Crystal, System, Functional, Remark, "O 1s BE (vs. E_vac of the adsorbate-free surface, one-point calibration to experiment) [eV]", O 1s CLS relative to the substrate component [eV], Initial-state contribution to the substrate-referenced oxygen 1s binding-energy shift [eV], Final-state contribution to the O 1s core-level shift relative to the substrate peak [eV]
"hydroxylated α-cristobalite SiO2(101) (single silanols, 4.9 OH/nm²)", "surface O atom (bonded to H and Si, and to Al of the adsorbate; donating an H bond to O; 0.1 Å below the adsorbate-free surface's top heavy atom) beside the adsorbed product of the step O-AlMe2* + H → O-AlMe* + CH4 (earlier: AlMe3 monomer binds at O-H and loses Me as CH4), adsorbed at an areal density of 0.61/nm²", r2SCAN ΔSCF on r2SCAN+rVV10 geometries, "its lab check passed, but had no case like this; the product may have lower forms", 539.58, 1.61, 1.51, 0.10